Computed values

PBEsol ΔSCF on HSE06 geometries run on amorphous HfO2 on an amorphous InGa3Zn2O8 substrate, O atom (bonded to 1 H at 1.00 Å, 1 Ga at 1.81 Å and 1 In at 2.16 Å; bonded to the added H; 3.6 Å into the amorphous InGa3Zn2O8 from the interface) at N on O's site with added H (charge 0; 4.9 Å into the amorphous InGa3Zn2O8 from the interface) in a stack (remark: atoms' shifts narrowly missed their lab check; one small model of the interface; includes a wider rearrangement of the stack) finished: O 1s chemical shift from the average binding energy in the bulk-like region of the amorphous InGa3Zn2O8 in the absence of the defect = 0.48 eV, initial-state part of ΔEB(O 1s) w.r.t. the mean EB of interior sites in amorphous InGa3Zn2O8 with the defect absent = -0.22 eV, core-hole screening part of the oxygen 1s XPS peak shift from the mean position inside the defect-free amorphous InGa3Zn2O8 layer = 0.70 eV
r2SCAN+rVV10 run on layered hexagonal (held flat) Zn0.67Mg0.33O with uncompensated vacancies on 4.17% of the O sites, fully relaxed, single Zn32Mg16O46 SQS finished: cell volume divided by the number of cation sites = 21.94 Å³, ratio of the c to the a lattice parameter = 1.271
r2SCAN+rVV10 run on orthorhombic (Pca2_1) Hf0.5Zr0.5O2(001) ferroelectric capacitor with Ti-terminated TiN(111) electrodes at zero bias, 8 cation planes, ordered alloy model, TiN in the rock-salt structure strained to fit the film, abrupt interfaces with a single polar domain, P counted from cubic fluorite, top-interface first electrode plane with its metal swapped for Mo, polarized toward the top interface (remark: not checked against measurements) finished: out-of-plane internal field E_int in the film (positive if parallel to the polarization) = 5.5 MV/cm
PBEsol ΔSCF on r2SCAN+rVV10 geometries run on clean m-HfO2(-111), C atom (bonded to H, 2 C and Ru; one of 7 alike) of intact adsorbed Ru(EtCp)2, adsorption density 0.76 nm⁻² (remark: not checked against measurements) finished: core-level C 1s binding-energy shift (relative to C bonded to H, 2 C and Ru in gaseous Ru(EtCp)2, a mean over 7 such atoms) = 0.13 eV
r2SCAN run on B atom occupying an Zr site in amorphous Ru50Zr50, mean across local environments, one per site (remark: not checked against measurements; a learned potential made the glass; some hops differ from the host atom's; only 1 site gave a value; sites were chosen for an easy hop of the host's atom) finished: defect-pair binding energy with a neighbouring V_Zr (positive: attractive, negative: repulsive) = -0.45 eV
PBEsol run on polar Pca2₁ phase of HfO2 with 6.25 cat.% Eu and compensating vacancies on 1.56% of O sites, unstressed, a single quasi-random Hf30Eu2O63 supercell, uniform P reversal in which polar and spacer layers trade places (remark: not checked against measurements; another path to the same state is lower) finished: ΔEsw (switching barrier) = 88.6 meV per formula unit
rev-vdW-DF2 on r2SCAN+rVV10 geometries run on TiO2 (amorphous), reaction Ti-O + HCl → Ti-Cl + H-O of one molecule with one Ti-O bond, representative scissile bond of 1.92 Å, attacked Ti center 6-fold coordinated by O, departing O 3-fold by Ti, angled 102° and 160° from that bond (remark: the same calculation in r2SCAN+rVV10 missed its lab check on reaction energies; a learned potential made the glass; other bonds change too; the search is unsure in glasses with a metal; the molecule splits at another bond first; the attacked bond doesn't fully break) finished: reaction energy ΔE referenced to the isolated molecule and the bare glass, negative if favorable = 1.19 eV
rev-vdW-DF2 run on a 6-layer stack of WS2 in AbA BcB AbA CaC BcB CaC stacking, sites lettered from the bottom, anions in capitals (remark: not checked against measurements) finished: average electrostatic potential at the atoms of layer 2 relative to those of layer 1 (layers numbered from the bottom) = -51.4 mV, average electrostatic potential at the atoms of layer 3 relative to those of layer 2 (layers numbered from the bottom) = 60.3 mV, average electrostatic potential at the atoms of layer 4 relative to those of layer 3 (layers numbered from the bottom) = 61.1 mV, average electrostatic potential at the atoms of layer 5 relative to those of layer 4 (layers numbered from the bottom) = 60.6 mV, average electrostatic potential at the atoms of layer 6 relative to those of layer 5 (layers numbered from the bottom) = -68.4 mV
HSE06 run on an O vacancy near the interface of SiO2 on the polar faces of 4H-SiC (model 3), 0.6 Å into the amorphous SiO2 from interface 2, the C face, (000-1), of 4H-SiC against SiO2, total charge 0, reaction: Si-C + H2O → Si-OH + H-C (remark: one path at one site in one model; the bonds that change differ from those named; may include a change elsewhere in the stack; not checked against measurements) finished: forward activation energy = 3.04 eV, reverse activation energy = 3.12 eV, energy of reaction (final minus initial state) = -0.08 eV
a collision-limit estimate on PBE0-D3(BJ) run on gas-phase reaction Cr(CO)5(CNMe) → Cr(CO)5 + CNMe, CNMe: methyl isocyanide (remark: not checked against measurements) finished: upper-bound log10 k(p→∞) at 200 °C, with k in s⁻¹ = -3.9, upper-bound log10 k(p→∞) at 300 °C, with k in s⁻¹ = 0.0, upper-bound log10 k(p→∞) at 400 °C, with k in s⁻¹ = 2.7
PBEsol ΔSCF on r2SCAN geometries run on Ge, substitutional iridium dopant (IrGe), at the measured lattice, charge -1, atom: Ge with 1 Ir at 2.37 Å and 3 Ge at 2.43 Å, 2.4 Å from the defect (remark: such values missed their lab check; the ground state's spin is unsure; one k-point can split like atoms by about 0.3 eV; less sure, as charge may have moved towards the hole) finished: Ge 2p core-level shift (CLS) referenced to the ideal bulk crystal = -0.74 eV
r2SCAN ΔSCF on r2SCAN+rVV10 geometries run on bare C54-TiSi2(001), C atom (in CH3AlCl2; bonded to 3 H and Al, and to Ti of the surface) of reacted AlMeCl2 (inserted into a surface bond), coverage 0.64 per nm² (remark: not checked against measurements; the thin slab distorts; the surface is metastable, as it has a lower form; other products may be lower) finished: core-level C 1s binding-energy shift (relative to C bonded to 3 H and Al in gaseous AlMeCl2, after adding the adsorbate-free surface's work function) = -2.57 eV, initial-state part of the C 1s shift (relative to C bonded to 3 H and Al in gaseous AlMeCl2, after adding the adsorbate-free surface's work function) = 0.18 eV, final-state (screening) part of the C 1s shift (relative to C bonded to 3 H and Al in gaseous AlMeCl2, after adding the adsorbate-free surface's work function) = -2.75 eV
DD-r2SCAN + one-dimensional multiphonon theory with HSE06 coupling run on tetragonal SrTiO3, substitutional palladium impurity at the titanium site (PdTi), M_tot = 0 μ_B at q = 0, M_tot = 1 μ_B at q = -1 (remark: depends on the cell's size; may include a distortion of the host itself; from an extrapolated curve; such values missed their lab check badly, and real capture can be far faster) finished: σn(T = 300 K) for direct multiphonon capture of an electron at a defect of charge 0 = 2e-16 cm²
rev-vdW-DF2 run on the reaction CCO* → C2* + O* on Rh(100) (remark: not checked against measurements) finished: reaction energy with each species adsorbed separately = 1.03 eV
r2SCAN+rVV10 run on lone zinc adatom on suspended monolayer 1H-MoTe2 with one oxygen dopant replacing an Te atom of the upper face, as adsorbed, incident from above finished: Bader effective charge of Zn, positive for electron loss = 0.21 e, Hirshfeld spin moment of Zn = 0.00 μ_B, total spin moment M_tot = 0.0 μ_B, nearest-neighbor Zn–O distance = 2.19 Å
r2SCAN run on a-GaZnO (Ga:Zn = 1:5), Ga atom (bonded to 5 O; 2.75 Å from the defect) at an O vacancy holding two H (charge +2; as one H on metal and a hydroxyl; the missing O was bonded to 4 Zn; nearest metals Zn at 1.9 Å, Zn at 2.0 Å, Zn at 2.4 Å, Zn at 2.7 Å and Zn at 3.5 Å) (remark: such values missed their lab check; a learned potential made the glass) finished: ⁷¹Ga QCC (C_Q) = 14.8 MHz, ηQ = 0.88
LDA run on zinc-blende-type Zn0.67Mg0.33O alloyed with Sn, with cation-site fractions of 4.17% Sn and 4.17% compensating vacancies, fully relaxed, single Zn28Mg16Sn2O48 SQS (remark: not checked against measurements) finished: ΔE relative to wurtzite = 61.3 meV per formula unit
PBE0-D3(BJ) on r2SCAN+rVV10 geometries run on Si36F8O68 model of FSG (SiOF) containing 7 atom % F, reaction Si-O + HBr → Si-Br + H-O of one molecule with one Si-O bond, at one 1.59 Å bond picked as typical, with the attacked Si bonded to 1 F and 3 O, and the leaving O to 2 Si at an angle of 153° to the bond (remark: the glass is a bond-switching model; the attacked bond doesn't fully break) finished: computed E_LUMO − E_HOMO at Γ for the TS cell = 6.28 eV, computed product-state energy gap of the cell at the Gamma point = 6.84 eV
ωB97M-V/C-PCM//B3LYP-D4 run on cleavage of the Zn–O bond in the Zn(OH)(H2O)2–OGa(OH)2(H2O) cluster (a model of In, Ga, Zn or Sn oxide, e.g. IGZO or ITO) by aqueous HF2⁻, microsolvated by 3 extra waters, 1 mol/L etchant, metal binds the entering ligand first (remark: this method missed its lab check; another path, with a much lower barrier, may be taken instead; rough, as its top isn't a saddle; the metal has fewer neighbors than in many solids, so may react far more easily than its film; the metal may hold too few waters; ωB97M-V's barriers on metals are below measured ones; forms with a further bridge, which can be much lower, were left out) finished: free energy of activation ΔG_act (25 °C, max. rise from reactants or any prior minimum) = 23.4 kJ mol⁻¹, log10 k (Eyring, per bond, k in s⁻¹, 25 °C, 1 M etchant) = 8.7
r2SCAN+rVV10 run on ferroelectric Pca2_1 Hf0.5Zr0.5O2(001) film sandwiched between Mo(110) electrodes under short-circuit conditions, 8 cation planes thick, ordered alloy, bcc Mo strained to fit the film, abrupt single-domain model, polarization counted from cubic fluorite, polarized from bottom to top, with one O vacancy between cation planes 7 and 8 from the bottom, on a site that is threefold in the bulk, one per 79 Å², neutral cell, planes counted from the interface that the polarization points away from (remark: not checked against measurements) finished: layer-resolved defect-induced band shift vs. EF (cation layer 1) = -0.01 eV, layer-resolved defect-induced band shift vs. EF (cation layer 2) = -0.03 eV, layer-resolved defect-induced band shift vs. EF (cation layer 3) = -0.03 eV, layer-resolved defect-induced band shift vs. EF (cation layer 4) = -0.04 eV, layer-resolved defect-induced band shift vs. EF (cation layer 5) = -0.05 eV, layer-resolved defect-induced band shift vs. EF (cation layer 6) = -0.06 eV
r2SCAN with HSE06 band edges run on YAl3N4 (Cm), substitutional vanadium impurity at the aluminum site, ordered alloy, 2a site coordinated by 4 N at an average distance of 1.95 Å, under the growth conditions most favorable for this defect, Δμ_V = -0.57 eV and Δμ_Al = -1.12 eV relative to the elemental phases (remark: the host itself is unstable; the chemical potentials are unsure; not checked against measurements) finished: formation energy at the VBM for charge state +2 = -3.08 eV, formation energy at the VBM for charge state +1 = -1.45 eV, formation energy at the VBM for charge state 0 = 0.71 eV, formation energy at the VBM for charge state -1 = 4.32 eV, formation energy at the VBM for charge state -2 = 8.74 eV, E_form (EF at midgap) = 0.40 eV
ωB97X-D3(BJ) run on transition state of the gas-phase protolysis Ti(CH3CH(CH3)O)4 + CH3OH → Ti(CH3CH(CH3)O)3(CH3O) + CH3CH(CH3)OH, reaction path with spin multiplicity 1 finished: Ti-O distance (breaking bond) = 2.08 Å, MBO(Ti–O) for the breaking bond = 0.56, H-O distance (breaking bond) = 1.21 Å, MBO(H–O) for the breaking bond = 0.45, forming Ti–O bond length = 2.05 Å, Mayer bond order (MBO) of the Ti–O bond being formed = 0.58
LAK on r2SCAN geometries run on Ge-substituted InSb (F-43m, 3.12% Ge occupancy on the In site, 4.5×10²⁰ cm⁻³), non-SOC calculation, ordered array of charge-neutral dopants, undoped r2SCAN+rVV10 cell parameters (remark: not checked against measurements) finished: electron Fermi energy (EF − Ec) from the unperturbed host band structure at the same carrier concentration = 0.861 eV, DOS(EF) of the pristine host under equivalent rigid-band electron doping = 2.7e+21 per eV per cm³
LDA + Kubo-Greenwood on PBEsol geometries run on Cu (Fm-3m), In randomly substituted for Cu, defect-to-lattice-site ratio 25.0:100, frozen ions, orientationally averaged (remark: the lattice partly rebuilt itself on relaxing; a cell changed shape, which a film might not allow) finished: residual electrical resistivity = 21.4 μΩ-cm, ρ_res/c (c = defect concentration) = 0.86 μΩ cm per % of sites